Simulation summary

Sb3SeBr4Cl3 [P3m1, trigonal] by r2SCAN+rVV10 → electron effective mass in the ab plane 0.34 m₀, me*[001] 5.9 m₀
Rb5As2Br2 [Cmce, orthorhombic] by r2SCAN+rVV10 → zz component of the As electric-field-gradient tensor in its principal axis system -25.5 ×10²¹ V/m², As quadrupolar asymmetry parameter ηQ 0.43, magnitude of the As quadrupole coupling constant 192 MHz, highest-frequency As NQR line 98.8 MHz, zz component of the Br electric-field-gradient tensor in its principal axis system 1.47 ×10²¹ V/m², Br quadrupolar asymmetry parameter ηQ 0.38